Computed values

With MACE-MPA-0 (machine-learned potential), we obtain for MoPt2Ni in P4/mmm a mean atomic volume of 14.6 Å³/atom.
With DFT-r2SCAN, we obtain for RbInF2Cl2 in P4/mmm a mean atomic volume of 24.4 Å³/atom.
Calculations on Hf6TeSe3 in Amm2 with r2SCAN+rVV10 (remark: doubtful: two programs disagree under rVV10) yield a unit-cell edge length c of 17.45 Å.
With r2SCAN-L, we obtain for SrCa2PbTe2Se2 in P2/m (remark: doubtful) a conduction-band effective mass of 0.34 m₀.
With DFT-r2SCAN, we obtain for Cs2K2ZnBi2 in R-3m a maximum phonon frequency at Γ (simulation cell) of 248.8 1/cm.
Calculations on IrRhAgGa in F-43m (in the IrRhZnGa lattice) with DFT-HSE06 (remark: without LO-TO splitting) yield a highest-frequency Γ mode without LO–TO splitting of 259 1/cm.
With DFT-HSE06, we obtain for TiPdGe in P63/mmc (remark: doubtful: it includes the strain energy of another functional's geometry) a formation enthalpy of -0.71 eV/atom.
With DFT-PBEsol, we obtain for Zn2STe in P3m1 (uniaxial strain ε = +3% along [11-20]) (remark: without LO-TO splitting) a highest-frequency Γ mode without LO–TO splitting of 321 1/cm.